| Crystal | Space group | Functional | Remark | Bulk/shear modulus ratio | Longitudinal sound velocity [km/s] | Transverse acoustic velocity [km/s] | Mean sound velocity v<sub>m</sub> [km/s] | θ<sub>Debye</sub> [K] | Minimum lattice thermal conductivity [W/mK] |
|---|---|---|---|---|---|---|---|---|---|
| trigonal CaCo<sub>2</sub>F<sub>6</sub> | P-31m, no. 162 | r2SCAN+U | - | 2.69 | 5.70 | 2.84 | 3.19 | 403 | 1.1 |
| monoclinic LaY<sub>5</sub>N<sub>6</sub> | C2/m, no. 12 | DFT-r2SCAN | - | 1.42 | 7.19 | 4.33 | 4.79 | 574 | 1.4 |
| monoclinic C<sub>10</sub>H<sub>12</sub>I<sub>4</sub>N<sub>2</sub>Pb | P2<sub>1</sub>/c, no. 14 | r2SCAN+rVV10 | - | 2.84 | 2.61 | 1.28 | 1.43 | 174 | 0.47 |
| tetragonal HfZr<sub>2</sub>Pt<sub>4</sub>Sb<sub>4</sub> | I-42m, no. 121 | DFT-r2SCAN | - | 2.35 | 4.29 | 2.24 | 2.50 | 261 | 0.60 |
| tetragonal Sr<sub>2</sub>Rh<sub>4</sub>IrSn<sub>3</sub> | P-4m2, no. 115 | DFT-r2SCAN | metallic, and in good metals electrons carry most of the heat | 3.08 | 4.22 | 2.01 | 2.26 | 243 | 0.60 |
| monoclinic HfZrCoAs | P2<sub>1</sub>/m, no. 11 | DFT-r2SCAN | metallic, and in good metals electrons carry most of the heat | 1.69 | 5.17 | 2.97 | 3.30 | 379 | 0.92 |
| Ca3Mg | P4/mmm | DFT-r2SCAN | metallic, and in good metals electrons carry most of the heat | 1.89 | 4.75 | 2.64 | 2.94 | 262 | 0.50 |
| rhombohedral NiIrF<sub>6</sub> | R-3, no. 148 | r2SCAN+U | - | 1.47 | 3.68 | 2.20 | 2.43 | 316 | 0.85 |